DFT results

Q: What does PBEsol give for K4InCl5 (I4/m)?
A: The hole mass (harmonic mean over directions) is 0.820 m_e.

Task: estimate the r²SCAN+rVV10 result for a F_Cl center in Cl6KLiPd (P312, No. 149) (1 out of 36).
Answer: substitution energy -1.48 eV

Task: estimate the r²SCAN result for a Be_Cu center in cuprite (copper(I) oxide) (dopant: Be, 6.25%).
Answer: lattice constant a 4.213 Å, mean distance from the doped site to its 2 nearest neighbours 1.521 Å and change in volume per atom -2.410 %

Q: What does HSE06 give for a neutral V_K center in InKTe2 (I4/mcm, No. 140) (32-atom supercell)?
A: The calculated widest gap near the Fermi level is 1.599 eV and the largest spin moment on one atom is 0.050 μB.

Q: What does HSE12s give for CaF6Sn (Fm-3m, No. 225)?
A: The calculated band gap is 8.65 eV.

Q: What does LDA give for CoFe (Pm-3m)?
A: The net magnetic moment is 2.14 μB per atom.
Experimentally, it has a saturation moment per atom of 2.4 μB (nearly complete atomic order).

Task: estimate the r²SCAN+rVV10 result for Al3Ir2Mn (P4/mmm, No. 123).
Answer: density of states within about 0.4 eV of the Fermi level 0.301 states/eV per atom, spin polarisation near the Fermi level -19.35 % and largest spin moment on one atom 3.031 μB

Task: estimate the LDA result for the (100) surface of Mg4AgCu (I422) (13.0 Å film).
Answer: density of states within about 0.2 eV of the Fermi level 0.451 states/eV per atom

Task: estimate the evGW@r²SCAN result for a neutral Cs_i center in CsF6HgSc (P312, No. 149) (27-atom supercell).
Answer: calculated gap between filled and empty levels 3.836 eV

Task: estimate the r²SCAN+D3(BJ)-ATM result for the (110) face of CSi4 (I4_1/amd, No. 141) (slab thickness = 9.9 Å).
Answer: density of states within about 0.2 eV of the Fermi level 0.199 states/eV per atom

Task: estimate the rVV10 result for a sheet of In2HfSe3 (P21/m) (2 layers).
Answer: hole mass (harmonic mean over directions) 0.496 m_e

Q: What does HISS give for the (11-20) surface of KLiRhF6 (P312) (10.5 Å film)?
A: The largest spin moment on one atom is 0.714 μB.